DFT results

Pd$_5$Pt$_2$ (space group #12); r2SCAN; formation energy from the elements: -0.02 eV per atom
MgFeGe$_4$ (space group #140); r2SCAN; formation energy from the elements: 0.09 eV per atom
Sc2TiRh3 (space group P4/mmm); r2SCAN; formation energy from the elements: -0.97 eV per atom
C$_5$H$_9$Cl$_2$N$_3$ (space group #14); r2SCAN+rVV10; formation energy from the elements: -0.25 eV per atom
Ba$_2$CuCl$_6$ (space group #14); r2SCAN+rVV10; formation energy from the elements: -2.28 eV per atom
W2Cr3Si (space group R-3m); r2SCAN; formation energy from the elements: -0.03 eV per atom
K$_2$TlGdI$_6$ (space group #5); r2SCAN+rVV10; formation energy from the elements: -1.44 eV per atom
HfNi4Ir (space group F-43m); r2SCAN; formation energy from the elements: -0.41 eV per atom